DFT results

According to r2SCAN, SrEuPt2 (Cmcm) has a crystallographic density D_x of 10.38 g/cm³, an E_compound − E_competing phases of 72 meV atom⁻¹, a cohesive energy of the solid of 4.74 eV per atom and a Fermi-level density of states of 0.94 per eV per atom.

According to r2SCAN, Cl5FV2 (Fdd2) has a crystallographic density D_x of 2.71 g/cm³ and a cohesive energy of the solid of 3.98 eV per atom.

At the r2SCAN level, LiIrAl2 intermetallic (Fm-3m) shows a crystallographic density D_x of 7.78 g/cm³, a cohesive energy of the solid of 4.75 eV per atom and a Fermi-level density of states of 0.37 per eV per atom.

According to r2SCAN, the zirconium beryllium boride Zr2BeB3 (P-6m2) has a crystallographic density D_x of 5.66 g/cm³, an E_compound − E_competing phases of 43 meV atom⁻¹, a cohesive energy of the solid of 6.45 eV per atom and a Fermi-level density of states of 0.27 per eV per atom.

According to r2SCAN, Ba3O5TeYb2 (P4/mmm) has a crystallographic density D_x of 7.10 g/cm³, an E_compound − E_competing phases of 0 meV atom⁻¹ and a cohesive energy of the solid of 5.42 eV per atom.

According to r2SCAN, FeGaO(PO4) (C2/m) has a crystallographic density D_x of 4.09 g/cm³ and a cohesive energy of the solid of 5.19 eV per atom.

At the r2SCAN+D4 level, F4OS2 (P1) shows a crystallographic density D_x of 2.20 g/cm³ and an E_compound − E_competing phases of 181 meV atom⁻¹.

According to PBE, HgS5Si2 (P-4) has a crystallographic density D_x of 1.80 g/cm³, an E_compound − E_competing phases of 13 meV atom⁻¹ and a cohesive energy of the solid of 3.61 eV per atom.

At the r2SCAN level, the thallium copper gallium telluride TlCu2GaTe4 (I-4) shows a crystallographic density D_x of 6.45 g/cm³, an E_compound − E_competing phases of 20 meV atom⁻¹, a cohesive energy of the solid of 2.98 eV per atom and a Fermi-level density of states of 0.009 per eV per atom.

At the r2SCAN+rVV10 level, boron nitride (BN) (P63mc) shows a crystallographic density D_x of 3.51 g/cm³, an E_compound − E_competing phases of 31 meV atom⁻¹ and a cohesive energy of the solid of 6.93 eV per atom. In the lab, BN (cubic (β), F-43m) shows a density of 3480 kg/m³, or 3.48 g/cm³. In the lab, BN (phase not stated) shows a cohesive energy of 1299 kJ/mol, or 6.732 eV per atom (heats of formation).

According to r2SCAN+rVV10, NaIn4Br5 (Amm2) has a crystallographic density D_x of 4.91 g/cm³, an E_compound − E_competing phases of 61 meV atom⁻¹ and a cohesive energy of the solid of 2.80 eV per atom.

At the r2SCAN level, the cesium copper cobalt oxide CsCuCo2O6 (P-1) shows a crystallographic density D_x of 4.65 g/cm³, an E_compound − E_competing phases of 30 meV atom⁻¹ and a cohesive energy of the solid of 4.25 eV per atom.